formula  space group  system  method  remark  result
BaGaAsO  P63mc, #186  -  r2SCAN + spin-orbit coupling  -  Seebeck coefficient α at 600 K without doping -742 uV/K; Seebeck coefficient α at 900 K without doping -531 uV/K
Rb3OBr  Pm-3m, #221  electrons  HSE06 + spin-orbit coupling  -  thermopower S with 1e+18 carriers/cm³ at 600 K -458 uV/K; thermopower S with 1e+19 carriers/cm³ at 600 K -264 uV/K; thermopower S with 1e+20 carriers/cm³ at 600 K -101 uV/K
ordered CuGaTe1.5Se0.5  C2, #5  at a temperature of 600 K  r2SCAN+rVV10  -  ω at 50% κph accumulation (100 nm grains) 45 cm^-1; ω at 90% κph accumulation (100 nm grains) 93 cm^-1
SrAgF4  C2/m, #12  -  DFT (r2SCAN)  -  mean on-site interatomic force constant (IFC) for Ag 217 N/m; mean on-site interatomic force constant (IFC) for Sr 127 N/m; mean on-site interatomic force constant (IFC) for F 86 N/m
tellurite (TeO2)  -  electrons  HSE06 + spin-orbit coupling  -  thermopower S with 1e+18 carriers/cm³ at 900 K -697 uV/K; thermopower S with 1e+19 carriers/cm³ at 900 K -499 uV/K; thermopower S with 1e+20 carriers/cm³ at 900 K -304 uV/K; thermopower S with 1e+21 carriers/cm³ at 900 K -130 uV/K
Ca3WO6  P21/c, #14  -  DFT (r2SCAN)  -  frequency of the most intense IR-active phonon 546 cm^-1; maximum IR mode intensity 1204 km/mol; total integrated IR intensity 10516 km/mol; maximum polar-mode LO frequency ωLO 748 cm^-1
Cu2MnGaSe4  I-42m, #121  at a temperature of 300 K  DFT (r2SCAN)  metallic, and in good metals electrons carry most of the heat; the lattice part leaves out scattering by electrons, so may be too high  lattice heat conductivity 7.6 W m⁻¹ K⁻¹; lattice thermal conductivity κl in the absence of isotopic disorder 7.6 W m⁻¹ K⁻¹; κ_lat (grain size 100 nm) 3.6 W m⁻¹ K⁻¹; lattice thermal diffusivity 4.2 mm²/s; isochoric heat capacity per unit volume 1.78 MJ/(m³ K); specific-heat-weighted anharmonic phonon linewidth in percent of frequency 1.5
YIn(AsO4)2  I-4m2, #119  -  DFT (r2SCAN)  signs depend on the cell's orientation  r13 Pockels coefficient 0.32 pm/V; r51 Pockels coefficient -0.28 pm/V